When lithium cadmium tin sulfide (Li<sub>2</sub>CdSnS<sub>4</sub>) [I-42m] (+3% (001) biaxial strain, out-of-plane dimension fixed) is calculated with DFT-r2SCAN, the lowest optical phonon at the zone centre (negative if imaginary) is 73.04 cm⁻¹, the mean electronic relative permittivity is 4.644, the long-wavelength refractive index (mean over directions) is 2.155 and the birefringence (extraordinary less ordinary index) is -0.120.
When thallium scandium telluride (TlScTe<sub>2</sub>) [R3m] is calculated with DFT-r2SCAN, the lowest optical phonon at the zone centre (negative if imaginary) is 43.80 cm⁻¹.